When LaBiO$_4$ (#15) is calculated with GGA-PBEsol (remark: without LO-TO splitting), the top optical phonon is 605 cm⁻¹. We ran HSE on the (010) surface of NaAlAsO4F (C2/c) (8.5 Å film) and found that its ionization potential is 5.23 eV.